DFT results

1. UCu3K2S5 (No. 63): r2SCAN highest lattice vibrational frequency 301 cm-1, centroid of the phonon DOS 166 cm-1, Debye temperature from the mean lattice vibrational frequency 319 K, largest phonon DOS gap 69 cm-1, zero-point vibrational energy (ZPVE) 30.9 meV atom⁻¹, specific heat cv at 298 K 0.386 J/(g K)
2. Li2SrSiO4 (lithium strontium orthosilicate) (No. 152): r2SCAN highest lattice vibrational frequency 977 cm-1, highest zone-center longitudinal optical phonon frequency 977 cm-1, centroid of the phonon DOS 433 cm-1, Debye temperature from the mean lattice vibrational frequency 831 K, largest phonon DOS gap 211 cm-1, zero-point vibrational energy (ZPVE) 80.5 meV atom⁻¹
3. K2Sb4S7 (No. 15): r2SCAN+rVV10 highest lattice vibrational frequency 354 cm-1, highest zone-center longitudinal optical phonon frequency 352 cm-1, centroid of the phonon DOS 166 cm-1, Debye temperature from the mean lattice vibrational frequency 318 K, largest phonon DOS gap 10 cm-1, zero-point vibrational energy (ZPVE) 30.8 meV atom⁻¹
4. LiCaVF6 (P312): r2SCAN+U highest lattice vibrational frequency 624 cm-1, highest zone-center longitudinal optical phonon frequency 624 cm-1, centroid of the phonon DOS 287 cm-1, Debye temperature from the mean lattice vibrational frequency 551 K, largest phonon DOS gap 20 cm-1, zero-point vibrational energy (ZPVE) 53.4 meV atom⁻¹